{"formula": "MnIrB2P2", "sg": "P1", "case": "at 4 GPa", "xc": "PBEsol", "remark": "doubtful: the cells may differ in a second way, such as a distortion that only some of them made, so their differences needn't come from the stated change", "longest distance from Ir to its first shell of neighbours [Å]": 2.150, "change in volume [%]": -2.284}
{"formula": "Ir₃Te₅Se", "sg": "Cm, monoclinic", "case": "biaxial ε_∥ = -1.6%, (010) plane", "xc": "PBE", "longest distance from Ir to its first shell of neighbours [Å]": 2.717, "strain normal to the (010) plane [%]": 1.068}
{"formula": "IrPtSi2", "sg": "P21/m", "case": "+1.5% biaxial strain in the (100) plane", "xc": "PBEsol", "longest distance from Ir to its first shell of neighbours [Å]": 3.051, "strain normal to the (100) plane [%]": -0.835}
{"formula": "IrPt₂", "sg": "Immm, orthorhombic", "case": "biaxial ε_∥ = +1%, (001) plane", "xc": "PBE", "longest distance from Ir to its first shell of neighbours [Å]": 2.827, "strain normal to the (001) plane [%]": -0.893}